Calculated properties

gaseous AlH3(NHMe2), name: (dimethylamine)trihydridoaluminium by B2GP-PLYP-D3(BJ)//ωB97X-D3(BJ) (remark: not checked against measurements) → vertical ionization energy 9.79 eV, adiabatic ionization energy 8.62 eV
gaseous Ni(EtCp)(OH), name: (ethylcyclopentadienyl)(hydroxo)nickel by PBE0-D3(BJ)//ωB97X-D3(BJ) (remark: not checked against measurements) → vertical ionization energy 7.93 eV, adiabatic ionization energy 7.68 eV
gaseous MoF2Cl, name: chlorodifluoromolybdenum by r2SCAN-D4//ωB97X-D3(BJ) (remark: not checked against measurements) → vertical ionization energy 9.36 eV, adiabatic ionization energy 9.04 eV, vertical electron affinity 1.07 eV, adiabatic electron affinity 1.61 eV, anion vertical detachment energy 2.55 eV
gaseous GaF2I, name: difluoroiodogallium by B2GP-PLYP-D3(BJ)//ωB97X-D3(BJ) → vertical ionization energy 10.71 eV
gaseous HfFCl2, name: dichlorofluorohafnium by CCSD(T)//ωB97X-D3(BJ) (remark: not checked against measurements) → vertical ionization energy 8.12 eV, adiabatic ionization energy 7.89 eV, vertical electron affinity 1.38 eV, adiabatic electron affinity 1.43 eV, anion vertical detachment energy 1.55 eV
gaseous Ni(C2Me2)(CO)2, name: (2-butyne)dicarbonylnickel by r2SCAN-D4//ωB97X-D3(BJ) (remark: not checked against measurements; the double hybrid and the other functionals disagree) → vertical ionization energy 7.98 eV, adiabatic ionization energy 7.89 eV
gaseous NbEtCl4, name: tetrachloro(ethyl)niobium by PBE0-D3(BJ)//ωB97X-D3(BJ) (remark: not checked against measurements) → vertical ionization energy 9.88 eV, adiabatic ionization energy 8.57 eV, vertical electron affinity 2.30 eV, adiabatic electron affinity 2.66 eV, anion vertical detachment energy 2.92 eV
gaseous GaH2Et, name: ethyldihydridogallium by r2SCAN-D4//ωB97X-D3(BJ) (remark: this method's mean absolute error is over its lab check's limit) → vertical ionization energy 9.49 eV